Formula	Case	Theory	Remark	Result
bare W(110)	reaction RuO4 → RuO3* + O* (dissociative adsorption), 1.13 nm² cell	rev-vdW-DF2//r²SCAN+rVV10	r2SCAN+rVV10 missed its lab check on barriers; a higher saddle may lie on the way; a lower path may exist; a structure isn't fully relaxed; other bonds change too; the path was followed in a higher electronic state; the saddle covers only a later part of the step	transition-state energy (relative to the separated reactants) -7.78 eV; reverse barrier 0.92 eV
clean ruthenium (0001) surface	reaction Ru(dmbd)(CO)3 → Ru(dmbd)(CO)2* + CO* (Ru(dmbd)(CO)3 = tricarbonyl(2,3-dimethylbutadiene)ruthenium) at a full inhibitor layer of ethanol (bound by EtOH → C2H5O* + ½ H2; 5.7 per nm²), 1.57 nm² cell	optB88-vdW//r²SCAN+rVV10	not checked against measurements; from a constrained structure, not a true saddle; the inhibitors move aside, over an unknown barrier; the top may be a constrained point on the way into the layer	transition-state energy (relative to the separated reactants) 0.70 eV
methylated amorphous SiO2 with 2.8 × 10¹⁴ Si-CH3/cm² and 1.4 × 10¹⁴ OH/cm² (SiOCH model)	reaction O-[C6H15Si]* + Ru(EtCp)2 → O-Ru(EtCp)* + [C6H15Si]EtCp (Ru(EtCp)2 = bis(ethylcyclopentadienyl)ruthenium) at a full inhibitor layer of butyl(dimethylamino)dimethylsilane (bound by SiMe2(nBu)(NMe2) + H* → SiC6H15* + C2H7N; 0.7 per nm²), 1.45 nm² cell	optB88-vdW//r²SCAN+rVV10	not checked against measurements; a higher saddle may lie on the way; from a constrained structure, not a true saddle; one patch of a glass that a learned potential made; the slab may have a lower form	transition-state energy (relative to the separated reactants) 2.80 eV; activation barrier (from the adsorbed state) 3.69 eV
amorphous Si3N4 with 4.3 NH2 and 4.3 NH per 100 Å² of surface	reaction [C5H7O2]* + HfCp(OMe)3 → OMe* + [C5H7O2]Hf(C5H5)(OMe)2 (HfCp(OMe)3 = (cyclopentadienyl)trimethoxohafnium) at a full inhibitor layer of acetylacetone (enol) (bound by Hacac + NH2* → C5H7O2* + NH3; 3.4 per nm²), less one molecule per cell,, 1.16 nm² cell	optB88-vdW//r²SCAN+rVV10	not checked against measurements; an unconfirmed saddle; its edge-sharing tetrahedra may be unusually reactive; one patch of a glass that a learned potential made; the slab has a lower form	transition-state energy (relative to the separated reactants) 1.64 eV; activation barrier (from the adsorbed state) 2.62 eV